DFT results

When Gd$_2$GaGe$_2$ in #127 is calculated with r2SCAN, the magnetic moment is 0.0 μB/atom.
When BaHgO$_2$ in #194 is calculated with r2SCAN+rVV10, the magnetic moment is 0.0 μB/atom.
We ran PBE on BaBe2Si2 in I4/mmm and found that its magnetic moment is 0.0 μB/atom.
When KCrBr$_2$F$_2$ in #15 is calculated with r2SCAN+U (remark: the magnetic order is undecided), the magnetic moment is 0.5 μB/atom.
Measurements on LiNi0.5Mn1.5O4 (alloy, spinel) find a saturation moment per atom of 0.469 μB (4.2 K). When Li$_2$NiMn$_3$O$_8$ in #166 is calculated with r2SCAN+U, the magnetic moment is 0.5 μB/atom.
When Lu2V2O7 (Fd-3m) is measured, the saturation moment per atom is 0.169 μB (pyrochlore, 4.2 K). When pyrochlore Lu$_2$V$_2$O$_7$ is calculated with HSE06, the magnetic moment is 0.2 μB/atom.
When ThSCl2 in Pnma is calculated with r2SCAN+D4, the magnetic moment is 0.0 μB/atom.
When AgPbF$_4$ in #140 is calculated with r2SCAN, the magnetic moment is 0.0 μB/atom.
We ran r2SCAN+U on MnPO$_4$ in #82 and found that its magnetic moment is 0.0 μB/atom.
We ran HSEsol on K$_2$NaInAs$_2$ in #72 and found that its magnetic moment is 0.0 μB/atom.
We ran PBE on Hf2SbS5Br in P1 and found that its magnetic moment is 0.0 μB/atom.
We ran PBE on TiAl$_4$C$_4$ in #164 and found that its magnetic moment is 0.0 μB/atom.